Computed values

LaRhAs (space group I4₁md), r2SCAN-relaxed structure / PBEsol + Boltzmann transport with a constant mean free path (remark: not checked against measurements) / orbital magnetoresistance with the field perpendicular to the current (three-axis average, field × mean free path = 100 T nm) 1.5 % / orbital magnetoresistance with the field perpendicular to the current (three-axis average, field × mean free path = 1000 T nm) 44 % / orbital Δρ/ρ (B ∥ I, three-axis average, Bℓ = 100 T nm) 0.42 % / orbital Δρ/ρ (B ∥ I, three-axis average, Bℓ = 1000 T nm) 11 %
fluorite-type lutetium dihydride, r2SCAN-relaxed structure / LAK + Boltzmann transport with a constant mean free path (remark: not checked against measurements) / orbital magnetoresistance with the field perpendicular to the current (three-axis average, field × mean free path = 100 T nm) 0.055 % / orbital magnetoresistance with the field perpendicular to the current (three-axis average, field × mean free path = 1000 T nm) 4.8 % / orbital Δρ/ρ (B ∥ I, three-axis average, Bℓ = 100 T nm) 0.058 % / orbital Δρ/ρ (B ∥ I, three-axis average, Bℓ = 1000 T nm) 4.8 %
β1-divanadium hydride, at the r2SCAN equilibrium geometry, lattice constants ordered b < a < c / HSE06 + Boltzmann transport with a constant mean free path (remark: not checked against measurements; the lattice has imaginary phonons at 295 K in one or more functionals) / orbital magnetoresistance with the field perpendicular to the current (three-axis average, field × mean free path = 100 T nm) 0.54 % / orbital magnetoresistance with the field perpendicular to the current (three-axis average, field × mean free path = 1000 T nm) 19 % / orbital Δρ/ρ (B ∥ I, three-axis average, Bℓ = 100 T nm) 0.28 % / orbital Δρ/ρ (B ∥ I, three-axis average, Bℓ = 1000 T nm) 10 %
ε-hafnium(II) hydride (space group I4/mmm), r2SCAN-relaxed structure / r2SCAN + spin-orbit coupling + Boltzmann transport with a constant mean free path (remark: not checked against measurements) / orbital magnetoresistance with the field perpendicular to the current (three-axis average, field × mean free path = 100 T nm) 1.4 % / orbital magnetoresistance with the field perpendicular to the current (three-axis average, field × mean free path = 1000 T nm) 79 % / orbital Δρ/ρ (B ∥ I, three-axis average, Bℓ = 100 T nm) 0.59 % / orbital Δρ/ρ (B ∥ I, three-axis average, Bℓ = 1000 T nm) 22 %
hafnium indium carbide MAX phase (space group P6₃/mmc), r2SCAN-relaxed structure / HSE06 + Boltzmann transport with a constant mean free path (remark: not checked against measurements) / orbital magnetoresistance with the field perpendicular to the current (three-axis average, field × mean free path = 100 T nm) 1.3 % / orbital magnetoresistance with the field perpendicular to the current (three-axis average, field × mean free path = 1000 T nm) 48 % / orbital Δρ/ρ (B ∥ I, three-axis average, Bℓ = 100 T nm) 0.25 % / orbital Δρ/ρ (B ∥ I, three-axis average, Bℓ = 1000 T nm) 4.8 %
D022 NbGa₃, r2SCAN-relaxed structure / r2SCAN + Boltzmann transport with a constant mean free path (remark: not checked against measurements) / orbital magnetoresistance with the field perpendicular to the current (three-axis average, field × mean free path = 100 T nm) 3.3 % / orbital magnetoresistance with the field perpendicular to the current (three-axis average, field × mean free path = 1000 T nm) 76 % / orbital Δρ/ρ (B ∥ I, three-axis average, Bℓ = 100 T nm) 0.77 % / orbital Δρ/ρ (B ∥ I, three-axis average, Bℓ = 1000 T nm) 6.9 %
Ni₂Ga₃ (space group P3̄m1), r2SCAN-relaxed structure / r2SCAN + spin-orbit coupling + Boltzmann transport with a constant mean free path (remark: not checked against measurements) / orbital magnetoresistance with the field perpendicular to the current (three-axis average, field × mean free path = 100 T nm) 0.76 % / orbital magnetoresistance with the field perpendicular to the current (three-axis average, field × mean free path = 1000 T nm) 24 % / orbital Δρ/ρ (B ∥ I, three-axis average, Bℓ = 100 T nm) 0.35 % / orbital Δρ/ρ (B ∥ I, three-axis average, Bℓ = 1000 T nm) 7.4 %
orthorhombic perovskite SrNbO₃, after r2SCAN structural relaxation, unit cell with a < c < b / HSE06 + Boltzmann transport with a constant mean free path (remark: not checked against measurements) / orbital magnetoresistance with the field perpendicular to the current (three-axis average, field × mean free path = 100 T nm) 0.46 % / orbital magnetoresistance with the field perpendicular to the current (three-axis average, field × mean free path = 1000 T nm) 12 % / orbital Δρ/ρ (B ∥ I, three-axis average, Bℓ = 100 T nm) 0.21 % / orbital Δρ/ρ (B ∥ I, three-axis average, Bℓ = 1000 T nm) 6.6 %
cubic dititanium carbide, r2SCAN-relaxed structure / HSE06 + Boltzmann transport with a constant mean free path (remark: not checked against measurements) / orbital magnetoresistance with the field perpendicular to the current (three-axis average, field × mean free path = 100 T nm) 2.7 % / orbital magnetoresistance with the field perpendicular to the current (three-axis average, field × mean free path = 1000 T nm) 55 % / orbital Δρ/ρ (B ∥ I, three-axis average, Bℓ = 100 T nm) 0.97 % / orbital Δρ/ρ (B ∥ I, three-axis average, Bℓ = 1000 T nm) 11 %
Sc₃TlC (space group Pm3̄m), r2SCAN-relaxed structure / r2SCAN + Boltzmann transport with a constant mean free path (remark: not checked against measurements; its Fermi surface is small, so slight doping could change this greatly) / orbital magnetoresistance with the field perpendicular to the current (three-axis average, field × mean free path = 100 T nm) 6.8 % / orbital magnetoresistance with the field perpendicular to the current (three-axis average, field × mean free path = 1000 T nm) 220 % / orbital Δρ/ρ (B ∥ I, three-axis average, Bℓ = 100 T nm) 1.7 % / orbital Δρ/ρ (B ∥ I, three-axis average, Bℓ = 1000 T nm) 12 %
TaFeP (space group Pnma), r2SCAN structure, axes b < a < c / LAK + Boltzmann transport with a constant mean free path (remark: not checked against measurements) / orbital magnetoresistance with the field perpendicular to the current (three-axis average, field × mean free path = 100 T nm) 1.3 % / orbital magnetoresistance with the field perpendicular to the current (three-axis average, field × mean free path = 1000 T nm) 50 % / orbital Δρ/ρ (B ∥ I, three-axis average, Bℓ = 100 T nm) 0.56 % / orbital Δρ/ρ (B ∥ I, three-axis average, Bℓ = 1000 T nm) 13 %
AlB2-type hafnium diboride, r2SCAN-relaxed structure / PBEsol + Boltzmann transport with a constant mean free path (remark: not checked against measurements) / orbital magnetoresistance with the field perpendicular to the current (three-axis average, field × mean free path = 100 T nm) 1.8 % / orbital magnetoresistance with the field perpendicular to the current (three-axis average, field × mean free path = 1000 T nm) 75 % / orbital Δρ/ρ (B ∥ I, three-axis average, Bℓ = 100 T nm) 1.5 % / orbital Δρ/ρ (B ∥ I, three-axis average, Bℓ = 1000 T nm) 44 %
Hg₂Cd (space group I4/mmm), r2SCAN-relaxed structure / HSE06 + Boltzmann transport with a constant mean free path (remark: not checked against measurements; the lattice has imaginary phonons at 295 K in one or more functionals) / orbital magnetoresistance with the field perpendicular to the current (three-axis average, field × mean free path = 100 T nm) 2.1 % / orbital magnetoresistance with the field perpendicular to the current (three-axis average, field × mean free path = 1000 T nm) 44 % / orbital Δρ/ρ (B ∥ I, three-axis average, Bℓ = 100 T nm) 1.5 % / orbital Δρ/ρ (B ∥ I, three-axis average, Bℓ = 1000 T nm) 24 %
SrBi₃ (space group Pm3̄m), r2SCAN-relaxed structure / HSE06 + Boltzmann transport with a constant mean free path (remark: not checked against measurements; without dispersion, so weakly bound layers or chains may lie too far apart) / orbital magnetoresistance with the field perpendicular to the current (three-axis average, field × mean free path = 100 T nm) 1.6 % / orbital magnetoresistance with the field perpendicular to the current (three-axis average, field × mean free path = 1000 T nm) 40 % / orbital Δρ/ρ (B ∥ I, three-axis average, Bℓ = 100 T nm) 0.70 % / orbital Δρ/ρ (B ∥ I, three-axis average, Bℓ = 1000 T nm) 12 %
CaC2-type yttrium dicarbide, r2SCAN-relaxed structure / r2SCAN + spin-orbit coupling + Boltzmann transport with a constant mean free path (remark: not checked against measurements) / orbital magnetoresistance with the field perpendicular to the current (three-axis average, field × mean free path = 100 T nm) 0.88 % / orbital magnetoresistance with the field perpendicular to the current (three-axis average, field × mean free path = 1000 T nm) 15 % / orbital Δρ/ρ (B ∥ I, three-axis average, Bℓ = 100 T nm) 0.15 % / orbital Δρ/ρ (B ∥ I, three-axis average, Bℓ = 1000 T nm) 3.5 %
Hf₂CoP (space group P2₁/m), at the r2SCAN equilibrium geometry, lattice constants ordered b < a < c / r2SCAN + Boltzmann transport with a constant mean free path (remark: not checked against measurements) / orbital magnetoresistance with the field perpendicular to the current (three-axis average, field × mean free path = 100 T nm) 0.82 % / orbital magnetoresistance with the field perpendicular to the current (three-axis average, field × mean free path = 1000 T nm) 22 % / orbital Δρ/ρ (B ∥ I, three-axis average, Bℓ = 100 T nm) 0.40 % / orbital Δρ/ρ (B ∥ I, three-axis average, Bℓ = 1000 T nm) 9.6 %
epsilon-Cu₃Sn (space group Pmmn), after r2SCAN structural relaxation, unit cell with a < c < b / r2SCAN + Boltzmann transport with a constant mean free path (remark: not checked against measurements) / orbital magnetoresistance with the field perpendicular to the current (three-axis average, field × mean free path = 100 T nm) 2.5 % / orbital magnetoresistance with the field perpendicular to the current (three-axis average, field × mean free path = 1000 T nm) 48 % / orbital Δρ/ρ (B ∥ I, three-axis average, Bℓ = 100 T nm) 1.2 % / orbital Δρ/ρ (B ∥ I, three-axis average, Bℓ = 1000 T nm) 22 %
NiAs-type platinum monobismuthide, r2SCAN-relaxed structure / r2SCAN + spin-orbit coupling + Boltzmann transport with a constant mean free path (remark: not checked against measurements) / orbital magnetoresistance with the field perpendicular to the current (three-axis average, field × mean free path = 100 T nm) 0.90 % / orbital magnetoresistance with the field perpendicular to the current (three-axis average, field × mean free path = 1000 T nm) 32 % / orbital Δρ/ρ (B ∥ I, three-axis average, Bℓ = 100 T nm) 0.35 % / orbital Δρ/ρ (B ∥ I, three-axis average, Bℓ = 1000 T nm) 11 %
TaOsTe₄ (space group Pmn2₁), r2SCAN-optimized geometry with lattice parameters a < b < c / PBEsol + Boltzmann transport with a constant mean free path (remark: not checked against measurements; without dispersion, so weakly bound layers or chains may lie too far apart) / orbital magnetoresistance with the field perpendicular to the current (three-axis average, field × mean free path = 100 T nm) 2.2 % / orbital magnetoresistance with the field perpendicular to the current (three-axis average, field × mean free path = 1000 T nm) 95 % / orbital Δρ/ρ (B ∥ I, three-axis average, Bℓ = 100 T nm) 0.59 % / orbital Δρ/ρ (B ∥ I, three-axis average, Bℓ = 1000 T nm) 12 %
Pt₅TlSi (space group P4/mmm), r2SCAN-relaxed structure / PBEsol + Boltzmann transport with a constant mean free path (remark: not checked against measurements) / orbital magnetoresistance with the field perpendicular to the current (three-axis average, field × mean free path = 100 T nm) 1.7 % / orbital magnetoresistance with the field perpendicular to the current (three-axis average, field × mean free path = 1000 T nm) 43 % / orbital Δρ/ρ (B ∥ I, three-axis average, Bℓ = 100 T nm) 0.47 % / orbital Δρ/ρ (B ∥ I, three-axis average, Bℓ = 1000 T nm) 12 %
Lu₃BC₃ (space group Cmcm), r2SCAN-optimized geometry with lattice parameters a < b < c / LAK + Boltzmann transport with a constant mean free path (remark: not checked against measurements) / orbital magnetoresistance with the field perpendicular to the current (three-axis average, field × mean free path = 100 T nm) 1.4 % / orbital magnetoresistance with the field perpendicular to the current (three-axis average, field × mean free path = 1000 T nm) 45 % / orbital Δρ/ρ (B ∥ I, three-axis average, Bℓ = 100 T nm) 0.16 % / orbital Δρ/ρ (B ∥ I, three-axis average, Bℓ = 1000 T nm) 2.2 %
AgCdSb (space group F4̄3m), r2SCAN-relaxed structure / LAK + Boltzmann transport with a constant mean free path (remark: not checked against measurements; without dispersion, so weakly bound layers or chains may lie too far apart) / orbital magnetoresistance with the field perpendicular to the current (three-axis average, field × mean free path = 100 T nm) 1.5 % / orbital magnetoresistance with the field perpendicular to the current (three-axis average, field × mean free path = 1000 T nm) 47 % / orbital Δρ/ρ (B ∥ I, three-axis average, Bℓ = 100 T nm) 1.2 % / orbital Δρ/ρ (B ∥ I, three-axis average, Bℓ = 1000 T nm) 19 %
Pd₂Sb (space group Cmc2₁), after r2SCAN structural relaxation, unit cell with a < c < b / LAK + Boltzmann transport with a constant mean free path (remark: not checked against measurements) / orbital magnetoresistance with the field perpendicular to the current (three-axis average, field × mean free path = 100 T nm) 2.7 % / orbital magnetoresistance with the field perpendicular to the current (three-axis average, field × mean free path = 1000 T nm) 92 % / orbital Δρ/ρ (B ∥ I, three-axis average, Bℓ = 100 T nm) 1.1 % / orbital Δρ/ρ (B ∥ I, three-axis average, Bℓ = 1000 T nm) 20 %
ReCoB (space group Pnma), at the r2SCAN equilibrium geometry, lattice constants ordered b < a < c / r2SCAN + Boltzmann transport with a constant mean free path (remark: not checked against measurements) / orbital magnetoresistance with the field perpendicular to the current (three-axis average, field × mean free path = 100 T nm) 1.6 % / orbital magnetoresistance with the field perpendicular to the current (three-axis average, field × mean free path = 1000 T nm) 45 % / orbital Δρ/ρ (B ∥ I, three-axis average, Bℓ = 100 T nm) 0.67 % / orbital Δρ/ρ (B ∥ I, three-axis average, Bℓ = 1000 T nm) 11 %